Simulation summary

Task: estimate the r2SCAN result for Lu4HfZrN6 (C2/m).
Answer: formation energy -2.06 eV per atom

Task: estimate the r2SCAN+rVV10 result for ScCuSe2 (C2/m) (remark: doubtful: it includes the strain energy of another functional's geometry).
Answer: formation energy -1.30 eV per atom

Q: What does optB86b-vdW give for TiRu2PtAl2 (Cmmm)?
A: The theoretical band gap is 0.00 eV.

Q: What does PBEsol give for In2BNAs2 (P3m1)?
A: The formation energy is 0.07 eV per atom.

Task: estimate the r2SCAN result for Ta3NbCN3 (Pm).
Answer: density of states within about 0.2 eV of the Fermi level 0.411 states/eV per atom

Q: What does PBEsol+D3(BJ) give for Sn3S2Se4 (Cm) (biaxial ε_∥ = +1%, (001) plane)?
A: The theoretical band gap is 0.68 eV.

Q: What does r2SCAN+D3(BJ) give for BaCu2O2 (I4_1/amd) (strained +6.75% in shear between [001] and [100]) (remark: without LO-TO splitting)?
A: The highest zone-center phonon frequency is 618 cm⁻¹.

Task: estimate the PBEsol result for WInO4 (Cmmm) (biaxial ε_∥ = +3%, (001) plane).
Answer: lowest optical phonon at the zone centre (negative if imaginary) 103.4 cm⁻¹

Task: estimate the TPSSh result for hexagonal sodium antimonide (P6_3/mmc).
Answer: theoretical band gap 1.05 eV
Experiment gives Na3Sb (P63/mmc) a band gap of 1.1 eV (hexagonal, Na3As type, n-type).

Task: estimate the r2SCAN result for VMnAl (I4mm).
Answer: density 5.833 g/cm³, mean distance to the nearest neighbour 2.449 Å, lattice constant a 2.943 Å, lattice constant c 8.736 Å and mean distance from the V site to its 13 nearest neighbours 2.667 Å

Task: estimate the TM result for Au3Cu (I4/mmm).
Answer: theoretical band gap 0.00 eV
Experimentally, Au3Cu (ordered L1_2, Pm-3m) has a band gap of 0 eV (metallic, no gap).

Task: estimate the r2SCAN result for ZnHgTeSe (Cm).
Answer: theoretical band gap 0.22 eV